Calculated properties

According to a mean-field microkinetic model on rev-vdW-DF2 (worse than guessing on published processes), thermal ALD of Ni2Al3 on Al-terminated Ni2Al3(10-11) from Ni(EtCp)2, then Al(CH3)2Cl, then H2 (doses: 10 Pa for 2 s then 100 Pa for 10 s then 100 Pa for 10 s, with 5 s purges) (remark: this model missed its lab check; the model has no sink for the precursor's carbon, so any that stays limits growth; the cycles deposit an excess of the co-reactant's metal, with solid C favoured; the co-reactant alone keeps depositing its own metal; not yet steady) has a net growth per cycle (GPC) of Al at 400 °C of 22 atoms/nm² and a net growth per cycle (GPC) of Ni at 400 °C of 0.00 atoms/nm².
According to a mean-field microkinetic model on optB88-vdW//rev-vdW-DF2 (worse than guessing on published processes), thermal ALD of CuAl on Al/Cu-terminated η2-CuAl(001) (axes b < c < a) from [Cu(Me-amd)]2, then Al(CH3)3 (doses: 10 Pa for 2 s then 100 Pa for 10 s, with 5 s purges, Me-amd: N,N'-dimethylacetamidinate) (remark: this model missed its lab check; growth from the precursor alone may be false; the precursor already loosens a ligand as it lands; the model has no sink for the precursor's carbon, so any that stays limits growth; saturation is unsure, as dense layers rebuild the surface; self-limited growth, off the film's composition, with solid C favoured; growth that counts as self-limited may still rise with the dose) has a net growth per cycle (GPC) of Al at 300 °C of 0.92 atoms/nm² and a net growth per cycle (GPC) of Cu at 300 °C of 2.5 atoms/nm².
According to a mean-field microkinetic model on optB88-vdW//rev-vdW-DF2 (worse than guessing on published processes), thermal ALD of CoAl on Al/Co-terminated CoAl(110) from Co2(CO)8, then Al(N(CH3)2)3, then H2 (doses: 10 Pa for 2 s then 100 Pa for 10 s then 100 Pa for 10 s, with 5 s purges) (remark: this model missed its lab check; growth from the precursor alone may be false; the model has no sink for the precursor's carbon, so any that stays limits growth; unlimited, CVD-like growth from an endless supply of gas, off the film's composition, with solid C favoured) has a net growth per cycle (GPC) of Al at 300 °C of 130 atoms/nm².
At the level of a mean-field microkinetic model on r2SCAN+rVV10//rev-vdW-DF2 (worse than guessing on published processes), thermal ABC-type ALD of NiAl (A = Ni(CO)$_4$, B = Al(CH$_3$)$_2$Cl, C = H$_2$) on Al-terminated NiAl(100) (doses: 10 Pa for 2 s then 100 Pa for 10 s then 100 Pa for 10 s, with 5 s purges) (remark: this model missed its lab check; growth from the precursor alone may be false; the model has no sink for the precursor's carbon, so any that stays limits growth; saturation is unsure, as dense layers rebuild the surface; unlimited, CVD-like growth from an endless supply of gas, off the film's composition, with solid C favoured) shows a net growth per cycle (GPC) of Al at 400 °C of 300 atoms/nm² and a net growth per cycle (GPC) of Ni at 400 °C of 24 atoms/nm².
According to a mean-field microkinetic model on rev-vdW-DF2 (worse than guessing on published processes), thermal ALD of IrAl on Al/Ir-terminated IrAl(110) from Ir(Me-amd)(CO)2, then Al(CH3CH(CH2)CH3)3 (doses: 10 Pa for 2 s then 100 Pa for 10 s, with 5 s purges, Me-amd: N,N'-dimethylacetamidinate) (remark: this model missed its lab check; growth from the precursor alone may be false; the precursor already loosens a ligand as it lands; the model has no sink for the precursor's carbon, so any that stays limits growth; by-products leave only because the model's crowding weakens their binding; unlimited, CVD-like growth from an endless supply of gas, off the film's composition, with solid C favoured) has a net growth per cycle (GPC) of Al at 200 °C of 0.051 atoms/nm² and a net growth per cycle (GPC) of Ir at 200 °C of 8.1 atoms/nm².
According to a mean-field microkinetic model on optB88-vdW//rev-vdW-DF2 (worse than guessing on published processes), thermally activated ALD of TiAl on (110)-oriented, aluminum-terminated gamma-phase TiAl with consecutive Ti(N(CH$_3$)$_2$)4, Al(CH$_3$)$_3$ and H$_2$ doses in each cycle (doses: 10 Pa for 2 s then 100 Pa for 10 s then 100 Pa for 10 s, with 5 s purges) (remark: this model missed its lab check; the model has no sink for the precursor's carbon, so any that stays limits growth; saturation is unsure, as dense layers rebuild the surface; no growth of TiAl, with solid TiC favoured; that may be false, as this functional puts deposition too far uphill) has a net growth per cycle (GPC) of Al at 100 °C of 0.00 atoms/nm², a net growth per cycle (GPC) of Ti at 100 °C of 0.00 atoms/nm², a net growth per cycle (GPC) of Al at 200 °C of 0.00 atoms/nm² and a net growth per cycle (GPC) of Ti at 200 °C of 0.00 atoms/nm².